Calculated properties

At the r2SCAN+rVV10 level, a film of MgTe2O5(010) (Pbcn) on SnO2(101) (P42/mnm) shows a work of separation of 1.35 J/m², a shortest distance across of 1.99 Å and an interface dipole of -0.481 eV. According to r2SCAN+rVV10 with HSE06 band edges, a TaIr3(100) (Pm-3m) contact on Gd3NbO7(010) (Cmcm) (remark: this method failed a lab check: a barrier's change between two metals on one substrate; 4f levels left out) has an electron barrier of 2.13 eV and a hole barrier of 2.13 eV.